Formula  Symmetry  System  Method  Remark  E$_{vac}$ − E$_{CBM}$ [eV]
(001)-oriented monoclinic Ge2 In1 K1 O6 surface  C2/c, No. 15  10.9 Å thick  DFT (PBEsol)  -  4.57
(110)-oriented monoclinic Be1 Cl3 Cs1 surface  C2/m, No. 12  7.0 Å thick  HSE12  -  0.88
Hf4ZrS5Se5  Cm  sheet, 1 layer  rVV10  -  5.12
ordered Hf$_{0.4}$Zr$_{0.6}$S$_{1.4}$Se$_{0.6}$  -  Ti-for-Hf substitution (next to 2 S and 4 Se) in a sheet, 1-in-4 replacement  DFT (PBEsol)  doubtful: it relaxed to a cell whose proportions differ from the given one's by over 8%  5.37
(100)-oriented orthorhombic Ba1 Si1 Sr1 surface  Pnma, No. 62  16.8 Å thick  DFT-LDA  -  0.67
(100)-oriented tetragonal Ag2 Br2 Cl3 Cs3 surface  I4/mmm, No. 139  5.1 Å thick  HSE06 hybrid DFT  -  2.15
Be2Zn3SSe4  Cm  (010) surface, 7.6 Å film  WC  -  3.32
titanium trisulfide  -  atomically thin sheet  HSE12s  -  4.69